crystal	space group	case	functional	remark	result	experiment
Ba2SrCa	F-43m	(110) surface, 13.3 Å film	HSE	-	E_vac − EF 2.5 eV	-
TaTi2NbAl4	I4/mmm, #139	-	HSE	-	calculated bandgap 0.0 eV	-
Nb3S4	P-3m1, #164	substitutional Sb on the Nb site (Sb_Nb) (site 1 of 2), 1 in 12	BEEF-vdW	-	DOS within ~0.4 eV of EF 0.384 states/eV per atom	-
Zr4Ti4CuAg3	Cm, #8	-	r²SCAN	-	DOS within ~0.4 eV of EF 0.760 states/eV per atom; mixing enthalpy with respect to I4mm ZrTiAg and I4mm ZrTiCu 14.38 meV atom⁻¹	-
HfSn2GeO8	Immm	-	r²SCAN	-	formation energy per atom -2.3 eV atom⁻¹	-
Pt2Pd3Cu (110)	P4/mmm, #123	7.8 Å film	r2SCAN+SOC	-	E_vac − EF 5.2 eV	-
TiTa	Cmmm	(100) surface, 9.3 Å film	HSE	-	calculated bandgap 0.0 eV	-
berndtite (tin disulfide)	P-3m1, #164	substitutional As on the S site (As_S), 1 in 18	rev-vdW-DF2	-	substitution energy 1.9 eV	-
ScZrZn2	Cmcm, #63	-	r²SCAN	-	formation energy per atom -0.4 eV atom⁻¹	-
GeNO2	Pm, #6	substitutional P on the Ge site (P_Ge) (site 2 of 2), 1 in 8	rVV10	-	lattice parameter along the a axis 4.948 angstrom; b-axis lattice constant 3.045 angstrom; c lattice constant 8.127 angstrom; doped-site bond distance d_avg, averaged over the 4 nearest neighbours 1.568 angstrom; volume change per atom 1.286 %	-
BN	F-43m	Fe substituting for B, 1 in 27	DD-PBE0	doubtful	calculated max. energy gap near EF 3.326 eV	undoped BN (cubic, F-43m): band gap = 6.4 eV
CoTeI	Pmmn	-	r2SCAN+rVV10	-	DOS within ~0.2 eV of EF 0.342 states/eV per atom	-
Pt3Ag4	R3, #146	-	GGA-PBEsol	-	DOS within ~0.4 eV of EF 0.667 states/eV per atom	-
cobalt distannide (101)	I4/mcm, #140	4.1 Å film	GGA-PBEsol	-	calculated bandgap 0.0 eV	-
Ni2AuAgSn4 (010)	C2/m, #12	8.2 Å film	DFT-LDA	-	DOS within ~0.2 eV of EF 0.672 states/eV per atom	-
K3ReC4N4O2	P-1, #2	neutral O vacancy defect (v_O), 28-atom cell	HSE	-	calculated max. energy gap near EF 1.744 eV; calculated E_gap (HOMO-LUMO) 1.744 eV; net spin magnetic moment per cell 2 μB	-